DFT results

Formula; Space group; System; Method; Result
Cu19O20; P-1; -; r2SCAN+U+rVV10; "maximum local moment m_max 0.64 μB; net magnetization 0.00 T; absolute spin polarisation at the Fermi level 0.00 %; FM stabilisation energy against the most favourable competing order -34 meV per magnetic atom"
orthorhombic Ti₄N₃; Cmmm; isolated Cu impurity; r2SCAN meta-GGA; "ΔH_sol(Cu) 2.62 eV; solution energy of Cu at the solubility limit 2.65 eV; V(cell with one Cu solute) − V(pristine cell) -0.4 Å3; ΔH_sol(saturation) − ΔH_sol(elemental reference) 0.02 eV"
(110)-oriented cubic ZnPd₂Si surface; Fm3̄m; -; r2SCAN meta-GGA; surface energy per unit area 0.97 J/m2
tetragonal Cu₂Ta₂Hf₂Ge₂Si₄SeS; P4/nmm; -; r2SCAN meta-GGA; net magnetic moment μ 0.00 μB/atom
(101̄3)-oriented trigonal Rh₃Mn₂Sb surface; P3̄m1; -; r2SCAN meta-GGA; work function Φ 4.32 eV
(110)-oriented tetragonal ZnMg₃Te₄ surface; I4̄2m; -; r2SCAN meta-GGA; surface energy per unit area 0.36 J/m2
monoclinic ScAgSrTeO₆; Pc; -; r2SCAN meta-GGA; formation enthalpy -2.17 eV per atom
Ca3Sc8Ga3S16; R-3m; -; r2SCAN+rVV10; net magnetic moment μ 0.00 μB/atom
tetragonal Al₃Os₂; I4/mmm; -; r2SCAN meta-GGA; net magnetic moment μ 0.00 μB/atom
rhombohedral Ta₅CN₄; R3̄m; -; r2SCAN meta-GGA; bulk modulus 352 GPa
CuAlSi2N4; I-4; -; r2SCAN+rVV10; "ρ_calc 4.31 g/cm³; decomposition energy ΔE_d (compound minus competing phases) 77 meV per atom; E_coh per atom 5.71 eV per atom"
rhombohedral Ti₃C₂O₂; R3̄m; -; r2SCAN meta-GGA; average volume per atom 10.8 Å^3/atom